DFT results

Q: What does transition-state theory on r2SCAN+rVV10 give for the reaction O-[C6H15Si]* + Hf(NMe2)4 → O-Hf(NMe2)3* + [C6H15Si]NMe2 (Hf(NMe2)4 = tetrakis(dimethylamido)hafnium) at a full inhibitor layer of butyl(dimethylamino)dimethylsilane (bound by SiMe2(nBu)(NMe2) + H* → SiC6H15* + C2H7N; 2.5 per nm²) on a-HfO$_2$ (6.7 OH/nm²) (1.19 nm² cell, gas at 10 Pa) (remark: not checked against measurements; from a constrained structure, not a true saddle; one patch of a glass that a learned potential made; the final products' energy is unknown; with estimated vibrations)?
A: The log10 of the net rate per site in s⁻¹, ignoring competing reactions (150 °C) is -50.8, the log10 of the net rate per site in s⁻¹, ignoring competing reactions (250 °C) is -42.5 and the log10 of the net rate per site in s⁻¹, ignoring competing reactions (350 °C) is -36.9.

Task: estimate the rev-vdW-DF2//r2SCAN+rVV10 result for the reaction [C5H4N]* + Mo(CO)6 → [C5H4N]Mo(CO)5* + CO at a full inhibitor layer of pyridine (bound by pyridine → C5H4N* + ½ H2; 4.5 per nm²), less one molecule per cell, on clean (100) surface of TiN (1.78 nm² cell) (remark: not checked against measurements; from a constrained structure, not a true saddle; its electronic state is in doubt).
Answer: activation barrier (from the adsorbed state) 4.29 eV

Q: What does ωB97M-V//r2SCAN+rVV10 give for H2 adsorbed on methylated amorphous SiO2 (a model of SiOCH), with 2.8 Si-CH3 and 1.4 OH per nm², carrying the product of O-H* + Ru(acac)2(CO)2 → O-Ru(acac)(CO)2* + Hacac (1.45 nm² cell) (remark: not checked against measurements; one patch of a glass that a learned potential made; the slab may have a lower form)?
A: The molecular adsorption energy (negative if bound) is -0.53 eV.

Task: estimate the transition-state theory on r2SCAN+rVV10 result for the reaction [C6H12BO2]* + Hf(NMe2)4 → NMe2* + [C6H12BO2]Hf(NMe2)3* (Hf(NMe2)4 = tetrakis(dimethylamido)hafnium) at a full inhibitor layer of pinacolborane (bound by HBpin → BC6H12O2* + ½ H2; 2.7 per nm²) on bare W(110) slab (1.48 nm² cell, gas at 10 Pa) (remark: not checked against measurements; from a constrained structure, not a true saddle; with estimated vibrations).
Answer: log10 of the prefactor of the reaction from the adsorbed state in s⁻¹ (250 °C) 8.5 and log10 of the rate constant of the reaction from the adsorbed state in s⁻¹ (250 °C) -35.5

Q: What does optB88-vdW//r2SCAN+rVV10 give for bis(ethylcyclopentadienyl)ruthenium adsorbed on a full inhibitor layer of pinacolborane (bound by HBpin → BC6H12O2* + ½ H2; 2.5 per nm²) on bare Ru(0001) (1.57 nm² cell) (remark: not checked against measurements)?
A: The molecular adsorption energy (negative if bound) is -0.81 eV.